Calculated properties

At the PET-OMat, by classical dynamics level, ScFe2 in Fd-3m (element: Fe, temperature: 1200, vacancies: 2) shows a log10 Fe self-diffusivity (or upper limit) in MD simulations with a universal machine-learned force field at T = 1200 K and 2% Fe-site vacancy concentration of -8.26 cm²/s and an activation energy for Fe diffusion with 2% Fe vacancies from MD with a universal potential of 0.81 eV.